According to MS2, a neutral I vacancy (V$_{\mathrm{I}}$) (5-fold site) in PdRb$_{2}$I$_{6}$ [I4/m] (36 atoms per supercell, pure elements as reference) (remark: doubtful: it includes the strain energy of another functional's geometry) has a formation enthalpy of 0.78 eV. According to MS1, a neutral native Na interstitial (Na$_{\mathrm{i}}$) in InNaK$_{2}$As$_{2}$ [C2/c] (24 atoms per supercell, pure elements as reference) (remark: doubtful: it includes the strain energy of another functional's geometry) has a formation enthalpy of 1.26 eV. According to N12, a neutral Cu interstitial defect (Cu$_{\mathrm{i}}$) in CdK$_{4}$Br$_{6}$ [R$\bar{3}$c] (44 atoms per supercell, pure elements as reference) (remark: doubtful: it includes the strain energy of another functional's geometry) has a formation enthalpy of 2.65 eV. According to r²SCAN, a neutral C interstitial defect (C$_{\mathrm{i}}$) in AlPd$_{14}$Hf [P4/mmm] (32 atoms per supercell, pure elements as reference) has a formation enthalpy of 0.69 eV. According to r2SCAN+SOC, a neutral Ir vacancy (V$_{\mathrm{Ir}}$) (site 3 of 5) in Ir$_{7}$Nb$_{5}$ [Pmm2] (24-site supercell, μ_Ir at the Ir-rich limit) (remark: doubtful: it includes the strain energy of another functional's geometry) has a formation enthalpy of 2.43 eV. At the r²SCAN level, a neutral Cr vacancy (Vac$_{\mathrm{Cr}}$) (next to 8 Cr) in Cr$_{3}$V [P4/mmm] (32-site supercell, μ_Cr at the Cr-rich limit) shows a formation enthalpy of 3.91 eV. At the BEEF-vdW level, a neutral Ir vacancy (V$_{\mathrm{Ir}}$) (site 1 of 3) in Ir$_{5}$Ta$_{3}$ [Cmmm] (32-site supercell, μ_Ir at the Ir-rich limit) (remark: doubtful: it includes the strain energy of another functional's geometry) shows a formation enthalpy of 2.32 eV. At the r²SCAN level, a neutral Mn-on-Ni antisite (Mn$_{\mathrm{Ni}}$) in Ni$_{3}$MnMg$_{2}$ [P6$_{3}$/mmc] (36 atoms per supercell, pure elements as reference) shows a formation enthalpy of 0.79 eV. According to r2SCAN+rVV10, a neutral Co-on-Ge antisite (Co$_{\mathrm{Ge}}$) in Co$_{6}$BGe$_{2}$ [P$\bar{6}$2m] (27 atoms per supercell, pure elements as reference) (remark: doubtful: it includes the strain energy of another functional's geometry) has a formation enthalpy of 0.22 eV. According to vdW-DF3-opt1, a neutral Cu interstitial in Cd3HgZn2Te6 [P3m1] (36-atom cell, from the pure elements) (remark: doubtful: it includes the strain energy of another functional's geometry) has a formation enthalpy of 1.75 eV. According to HSE06, a neutral Nb-on-Ru antisite (Nb$_{\mathrm{Ru}}$) in IrRuMnNb [F$\bar{4}$3m] (32 atoms per supercell, pure elements as reference) (remark: doubtful: it includes the strain energy of another functional's geometry) has a formation enthalpy of 1.28 eV. According to r²SCAN, a neutral W-on-Mo antisite (W$_{\mathrm{Mo}}$) in a sheet of Mo$_{2}$WO$_{8}$ (33 atoms per supercell, pure elements as reference) (remark: doubtful) has a formation enthalpy of -0.15 eV. According to optB88-vdW, a neutral C vacancy (V$_{\mathrm{C}}$) (site 1 of 2) in ZrHf$_{6}$C$_{3}$N$_{4}$ [C2/m] (42 atoms per supercell, pure elements as reference) (remark: doubtful: it includes the strain energy of another functional's geometry) has a formation enthalpy of 2.25 eV. At the PET-OMAD-S (machine-learned potential) level, a neutral Te vacancy (V$_{\mathrm{Te}}$) in PbAuNaTe$_{2}$ [P$\bar{1}$] (30 atoms per supercell, pure elements as reference) shows a formation enthalpy of 1.53 eV. According to TM, a neutral Se vacancy (V$_{\mathrm{Se}}$) (site 2 of 3) in TaHf$_{2}$Se$_{3}$Te$_{3}$ [P3m1] (36 atoms per supercell, pure elements as reference) (remark: doubtful: it includes the strain energy of another functional's geometry) has a formation enthalpy of 4.16 eV. At the PBEsol level, a neutral Pd vacancy (V$_{\mathrm{Pd}}$) (site 5 of 5) in CuPd$_{12}$Sb$_{3}$ [P4/mmm] (32 atoms per supercell, pure elements as reference) shows a formation enthalpy of 0.93 eV.